DFT results

At the HSEsol level, the lanthanum copper nitride La3CuN3 in P4/mmm shows a D(E) averaged from about 0.2 eV below to about 0.2 eV above EF of 0.182 states/eV per atom.